| Formula | Method | Result |
|---|---|---|
| CdCN2 (01-12) (R-3m) deposited on ZrO2 (100) (P42/nmc) | r²SCAN+rVV10 with HSE06 band edges | hole barrier from CdCN2 into ZrO2 1.51 eV; electron barrier from ZrO2 into CdCN2 -0.584 eV |
| P-3m1 MgI2(01-11) on P21/c Ba2TiO4(001) | r²SCAN+rVV10 with HSE06 band edges | hole barrier from MgI2 into Ba2TiO4 1.15 eV; electron barrier from Ba2TiO4 into MgI2 -0.476 eV |